Calculated properties

## ScCo4Al in F-43m, Cu substituting for Co, 1 in 16
HSE06 results
remark: doubtful: the cells may be in different spin or electronic states, so their differences needn't come from the stated change
density of states within about 0.4 eV of the Fermi level: 0.341 states/eV per atom
spin polarisation near the Fermi level: 4.56 %
net spin moment of the cell: 23.09 μB
largest spin moment on one atom: 1.851 μB

## Ni3Au3Te8 in R-3m, As incorporated on the Au sublattice (4-fold site), on 1 of 6 sublattice sites
LDA results
remark: doubtful: it includes the strain energy of another functional's geometry
substitution energy: 0.6 eV

## CuAl2-type iron digermanide, Ni incorporated on the Fe sublattice, on 1 of 8 sublattice sites
PET-OMat-S (machine-learned potential) results
substitution energy: 0.0 eV

## SrAs2S6 in P-31m
HSE12 results
mean electron mass: 0.53 m_e

## ZrPtSSe3 in Pm, two-dimensional crystal, 1L
rVV10 results
remark: doubtful
ionization energy: 5.6 eV

## MgZnIn, thin film exposing the (11-20) face, approximately 9 Å thick, with Al on the outermost In sites
HSE06 results
computed band gap: 0.0 eV

## CoPtNiSi3 in R3m
HSE12s results
density of states within about 0.4 eV of the Fermi level: 0.356 states/eV per atom

## MgLa2 in Cmcm, (100) surface plane, film thickness 7.6 Å
r2SCAN results
mean distance to the nearest neighbour: 3.420 Å
distance between the film's outermost nuclei: 6.071 Å
shortest distance between two atoms: 3.376 Å